Computed values

PBE+D3(BJ) run on Sn₃S₂Se₄ (C2/m, no. 12), two-dimensional structure, 1-layer finished: electron affinity = 5.2 eV